First-principles data

[transition-state theory on r²SCAN+rVV10] W (110), bare, reaction WCl5 → WCl5* (between the inhibitors) at a full inhibitor layer of butanethiol (bound by BuSH → C4H9* + S* + ½ H2; 2.7 per nm²), 1.48 nm² slab cell, gas phase at 10 Pa (remark: not checked against measurements; from a constrained structure, not a true saddle; the adsorbed precursor is ionized, so this holds only at about one per cell; the inhibitors move aside, over an unknown barrier; the top may be a constrained point on the way into the layer; with estimated vibrations): log₁₀ of the Arrhenius prefactor for the surface reaction starting from the adsorbed state, in s⁻¹, at 400 °C = 12.2, log10 of the rate constant from the adsorbed state in s⁻¹ at 400 °C = 10.2
[transition-state theory on r²SCAN+rVV10] a-SiO2 with a surface OH coverage of 4.1 per nm², reaction O-[C4H12NSi]* + Zr(NMe2)4 → O-Zr(NMe2)3* + [C4H12NSi]NMe2 (Zr(NMe2)4 = tetrakis(dimethylamido)zirconium) at a full inhibitor layer of bis(dimethylamino)dimethylsilane (bound by SiMe2(NMe2)2 + H* → SiC4H12N* + C2H7N; 2.1 per nm²), less one molecule per cell,, 1.45 nm² slab cell, gas phase at 10 Pa (remark: not checked against measurements; one patch of a glass that a learned potential made; the reference layer relaxed to a lower form; the slab has a lower form; with estimated vibrations): log₁₀ of the Arrhenius prefactor for the surface reaction starting from the adsorbed state, in s⁻¹, at 250 °C = 9.9, log10 of the rate constant from the adsorbed state in s⁻¹ at 250 °C = -2.9
[transition-state theory on r²SCAN+rVV10] Ru (0001), bare, reaction Hf(NMe2)4 → Hf(NMe2)3* + NMe2* (Hf(NMe2)4 = tetrakis(dimethylamido)hafnium) at a full inhibitor layer of C6H6 (bound by C6H6 → C6H6*; 2.5 per nm²), 1.57 nm² slab cell, gas phase at 10 Pa (remark: not checked against measurements; from a constrained structure, not a true saddle; includes a rearrangement of the surface; the inhibitors move aside, over an unknown barrier; with estimated vibrations): log₁₀ of the Arrhenius prefactor for the surface reaction starting from the adsorbed state, in s⁻¹, at 250 °C = 8.6, log10 of the rate constant from the adsorbed state in s⁻¹ at 250 °C = -7.0
[transition-state theory on r²SCAN+rVV10] hydroxylated (-111) surface of monoclinic ZrO2, with 4.5 bridging OH groups per nm², reaction Ru(tmm)(CO)3 → Ru(tmm)(CO)2* + CO (Ru(tmm)(CO)3 = tricarbonyl(trimethylenemethane)ruthenium) at a full inhibitor layer of acetylacetone (enol) (bound by Hacac + OH* → C5H7O2* + H2O; 3.0 per nm²), 1.33 nm² slab cell, gas phase at 10 Pa (remark: not checked against measurements; from a constrained structure, not a true saddle; with estimated vibrations): log₁₀ of the Arrhenius prefactor for the surface reaction starting from the adsorbed state, in s⁻¹, at 250 °C = 12.9, log10 of the rate constant from the adsorbed state in s⁻¹ at 250 °C = -25.8